Pb2B2O5 (P1), interstitial Pb by r²SCAN with HSE06 band edges (remark: further charges may be stable) → unpaired electron count at charge +2 0.00, unpaired electron count at charge +1 1, unpaired electron count at charge 0 0.00
La3Mo4O16F (P-1), La vacancy defect, lattice site 2i, frac. coords [0.11, 0.16, 0.24] by r²SCAN with HSE06 band edges → unpaired electron count at charge +2 1, unpaired electron count at charge +1 2, unpaired electron count at charge -3 0.00
AgMg2AlTe4 (I-42m), Mg antisite on the Ag site by r²SCAN+rVV10 with HSE06 band edges (remark: further charges may be stable) → unpaired electron count at charge +1 0.00, unpaired electron count at charge 0 1
BeGeN2 (Pna2_1), Ge vacancy defect by r²SCAN with HSE06 band edges (remark: further charges may be stable) → unpaired electron count at charge +4 0.00, unpaired electron count at charge +3 1, unpaired electron count at charge +2 0.00, unpaired electron count at charge +1 1, unpaired electron count at charge -1 3, unpaired electron count at charge -2 2
indium sesquiselenide (In2Se3) (Imm2), Cr on the In site by r²SCAN+rVV10 with HSE06 band edges → unpaired electron count at charge +1 2, unpaired electron count at charge 0 3, unpaired electron count at charge -1 4
yttrium orthoscandate (YScO3) (P6_3cm), Mg on the Y site, Wyckoff position 4b at (1/3, 2/3, 0.04) by r²SCAN with HSE06 band edges (remark: further charges may be stable) → unpaired electron count at charge +1 0.00, unpaired electron count at charge 0 1, unpaired electron count at charge -1 0.00
cadmium orthoarsenate (Cd3(AsO4)2) (P2_1/c), N on the O site, atomic position 4e: 0.08, 0.57, 0.67 by r²SCAN with HSE06 band edges (remark: further charges may be stable) → unpaired electron count at charge +3 0.00, unpaired electron count at charge +2 1, unpaired electron count at charge 0 1, unpaired electron count at charge -1 0.00
LiTaO2 (P6_3/mmc), Cl on the O site by r²SCAN with HSE06 band edges → unpaired electron count at charge +1 0.00, unpaired electron count at charge 0 1
Sr2BN2F (Pnma), B vacancy by r²SCAN with HSE06 band edges → unpaired electron count at charge +2 1, unpaired electron count at charge +1 2, unpaired electron count at charge 0 1, unpaired electron count at charge -1 0.00, unpaired electron count at charge -3 0.00
sodium ditellurite (Na2Te2O5) (C2/c), Te vacancy defect, at (0.06, 0.5, 0.18), Wyckoff 8f by r²SCAN with HSE06 band edges → unpaired electron count at charge +1 1, unpaired electron count at charge 0 0.00, unpaired electron count at charge -2 0.00, unpaired electron count at charge -3 1, unpaired electron count at charge -4 0.00
Ca3Ge2P4 (P2_1/c), Ge vacancy defect, atomic position 4e: 0.21, 0.63, 0.03 by r²SCAN with HSE06 band edges → unpaired electron count at charge +2 0.00, unpaired electron count at charge 0 0.00, unpaired electron count at charge -2 0.00, unpaired electron count at charge -3 1
palladium(II) iodate (Pd(IO3)2) (Pbca), O vacancy defect, direct coordinates 0.18 -0.01 0.45, Wyckoff symbol 8c by r²SCAN+rVV10 with HSE06 band edges → unpaired electron count at charge 0 0.00, unpaired electron count at charge -1 1